First-principles data

The (110) surface of MoCrAl (I4mm) (11.0 Å film) was studied in DFT (PBE) (remark: doubtful), where its work function φ equals 4.8 eV.